First-principles data

gaseous Se(CF3)Cl, name: chloro(trifluoromethyl)selenium | binary-encounter-Bethe (BEB) theory on G0W0 levels//ωB97X-D3(BJ) (remark: not checked against measurements) | electron energy at which the ionization cross section peaks: 86 eV
gaseous GeCl3(acac), name: (acetylacetonato)trichlorogermane | binary-encounter-Bethe (BEB) theory on G0W0 levels//ωB97X-D3(BJ) (remark: not checked against measurements) | electron energy at which the ionization cross section peaks: 74 eV
gaseous ZnCl(Me-amd), name: chloro(N,N'-dimethylacetamidinato)zinc | binary-encounter-Bethe (BEB) theory on G0W0 levels//ωB97X-D3(BJ) (remark: not checked against measurements) | electron energy at which the ionization cross section peaks: 80 eV
gaseous SeH(NEt2), name: (diethylamido)hydridoselenium | binary-encounter-Bethe (BEB) theory on G0W0 levels//ωB97X-D3(BJ) (remark: not checked against measurements) | electron energy at which the ionization cross section peaks: 69 eV
gaseous CH2(SiMe3)2, name: bis(trimethylsilyl)methane | binary-encounter-Bethe (BEB) theory on G0W0 levels//ωB97X-D3(BJ) (remark: not checked against measurements) | electron energy at which the ionization cross section peaks: 68 eV
gaseous Sn(NEtMe), name: (ethylmethylamido)tin | binary-encounter-Bethe (BEB) theory on G0W0 levels//ωB97X-D3(BJ) (remark: not checked against measurements) | electron energy at which the ionization cross section peaks: 64 eV
gaseous SbF2, name: antimony difluoride | binary-encounter-Bethe (BEB) theory on G0W0 levels//ωB97X-D3(BJ) (remark: not checked against measurements) | electron energy at which the ionization cross section peaks: 88 eV
gaseous Te(iPr)F, name: fluoro(isopropyl)tellurium | binary-encounter-Bethe (BEB) theory on G0W0 levels//ωB97X-D3(BJ) (remark: not checked against measurements) | electron energy at which the ionization cross section peaks: 72 eV